Computed values

[r²SCAN] TaP [I41md], free-standing 1.74 nm thick (112) film, 16 atomic layers, unlike faces with the top one Ta-terminated, 300 K, current along [1-10] (remark: not checked against measurements; magnetic here, unlike the bulk, perhaps spuriously; functionals differ widely on its moments): Sharvin conductance per unit width = 3.01 G₀/nm, G_ballistic/A = 0.134 ×10¹⁵ S/m², ballistic conductance per unit area normalised by its bulk value = 2.48, CRTA conductivity divided by the bulk value at identical τ = 0.724, relative contribution of the majority spin channel to the total ballistic conductance = 46 %
[PBEsol on rescaled r²SCAN geometries] RuAl [Pm-3m], free-standing 0.43 nm thick (111) film, 5 atomic layers, both faces Al-terminated, 300 K, current along [10-1] (remark: not checked against measurements; functionals differ widely on its moments): Sharvin conductance per unit width = 4.14 G₀/nm, G_ballistic/A = 0.747 ×10¹⁵ S/m², ballistic conductance per unit area normalised by its bulk value = 0.545, CRTA conductivity divided by the bulk value at identical τ = 0.342